DFT results

Calculations on Al4N3P [P3m1] with PBEsol (remark: doubtful: it includes the strain energy of another functional's geometry) yield a heat of formation of -0.70 eV/atom.
Calculations on Ta4GeC3 [P-43m] with MACE-MPA-0 (machine-learned potential) yield a heat of formation of 0.23 eV/atom.
Calculations on La5Sn3 [P6_3/mcm, No. 193] with PBE+D3(BJ) yield a heat of formation of -0.71 eV/atom.
With rSCAN, we obtain for Ir4NbTa3 [I4/mmm, No. 139] (remark: doubtful: it includes the strain energy of another functional's geometry) a heat of formation of -0.62 eV/atom.
Calculations on HfZr [Pm-3m] with PBEsol yield a heat of formation of 0.12 eV/atom.
With SCAN, we obtain for LuVCd [Fmm2] (remark: doubtful: it includes the strain energy of another functional's geometry) a heat of formation of -0.07 eV/atom.
Calculations on CdGe2Li2Sn [R3m, No. 160] with r²SCAN (remark: doubtful: it includes the strain energy of another functional's geometry) yield a heat of formation of -0.22 eV/atom.
Calculations on AsGaInSb [Pmm2, No. 25] with rev-vdW-DF2 yield a heat of formation of -0.14 eV/atom.